First-principles data

MgCuGe (I4/mmm) by r2SCAN => density of electronic states at εF 0.24 per eV per atom
La4AgAu3 (Pm) by r2SCAN => density of electronic states at εF 0.69 per eV per atom
YPt6Sn (P4/mmm) by r2SCAN => density of electronic states at εF 0.52 per eV per atom
Ta2MoS6 (Cm) by r²SCAN+rVV10 => density of electronic states at εF 0.42 per eV per atom
La7AsN5 (Cmcm) by r2SCAN => density of electronic states at εF 0.28 per eV per atom
Ca2Ir2In3Al (Cm) by r2SCAN => density of electronic states at εF 0.49 per eV per atom
LaPtBN (P4/nmm) by r2SCAN => density of electronic states at εF 0.29 per eV per atom
NiIr4CuGa2 (P4/mmm) by r2SCAN => density of electronic states at εF 0.46 per eV per atom